Calculated properties

formula	space group	method	remark	formation energy [eV per atom]
NbTaLi2O6	R-3	MACE-MPA-0 (machine-learned potential)	-	-2.7
In2ScN3	P3m1	PET-OMAD-S (machine-learned potential)	-	-0.6
VMnS4	P-6m2	LDA	doubtful: it includes the strain energy of another functional's geometry	-0.9
ordered Sn0.625Si0.375	P-43m	PET-OMat-S (machine-learned potential)	-	0.1